Computed values

K2Ag2SeTe (space group P-6m2) was studied in SCAN+rVV10, where its volume equals 29 Å3/atom.